formula & space group & system & method & remark & result \\
\hline
D019 Ni$_{3}$In & - & - & GGA-PBEsol & - & magnetic moment per atom 0.12 μ_B/atom \\
InAl3Sb3As & P3m1 & +1% biaxial strain in the (11-20) plane & SCAN & - & theoretical band gap E$_{g}$ 0.00 eV \\
Cr-Fe-Al compound CrFe$_{5}$Al$_{4}$ & P4/mmm & +0.75% uniaxial strain parallel to [001] & GGA-PBEsol & - & lattice parameter a 2.804 Å; cell parameter along the c axis 14.37 Å; density 6.455 g/cm3; average nearest-neighbor distance 2.429 Å; minimum distance from Al to its nearest neighbors 2.441 Å; largest Al–ligand distance in the first coordination shell 2.868 Å \\
AgAlGeS4 & I-4 & +2% uniaxial strain along [001] & LDA & - & energy at which optical absorption first reaches 10 per micrometre 2.358 eV; reflectance (589 nm) 27.66 %; n at 589 nm 3.217; optical constant k at λ = 589 nm 0.068; n at 193 nm 2.317; optical constant k at λ = 193 nm 1.829 \\
Zr-Sc-Co compound Zr$_{2}$ScCo$_{3}$ & Immm & - & MACE-MPA-0 (machine-learned potential) & - & Hill-averaged shear modulus G$_{H}$ 44.35 GPa; Young's modulus (Voigt–Reuss–Hill average) 119.4 GPa; Poisson's ratio (Hill) 0.346; polycrystalline longitudinal sound velocity 5.197 km/s; transverse acoustic velocity v$_{T}$ in polycrystalline form 2.521 km/s; Debye temperature from elastic constants 334.5 K \\
AsCl$_{3}$ & R$\bar{3}$ & under 6 GPa & LDA & doubtful: it relaxed to a cell whose proportions differ from the given one's by over 8% & theoretical band gap E$_{g}$ 2.63 eV \\
ReW$_{3}$S$_{8}$ & P-6m2 & (0001) in-plane biaxial strain of +1.5%, no out-of-plane cell relaxation & rev-vdW-DF2 & - & theoretical band gap E$_{g}$ 0.00 eV \\
calcium lanthanum aluminum sulfide (CaLaAlS$_{4}$) & P2$_{1}$/m & - & r²SCAN & - & hole eff. mass (directional harmonic avg.) 0.675 m_0 \\
Ca-La-Co-Bi compound CaLa$_{2}$CoBi & Imma & (001) biaxial strain, ε = +1% & GGA-PBEsol & - & average DOS within approximately ±0.2 eV of the Fermi level 0.701 states/eV per atom; strain energy 1.835 meV per atom; average of the two in-plane principal stresses (tension taken as positive) 0.997 GPa \\
hafnium silver silicide (HfAgSi$_{2}$) & P4/nmm & - & PET-OMat-S (machine-learned potential) & - & cell volume per atom 16.8 Å³ per atom \\
SnZrO3 & Amm2 & -0.5% biaxial strain in the (010) plane & HSE & - & effective mass of electrons 0.36 m_0 \\
Ni-Pt compound Ni$_{2}$Pt & P$\bar{3}$m1 & - & GGA-PBEsol & - & bulk modulus B 242 GPa \\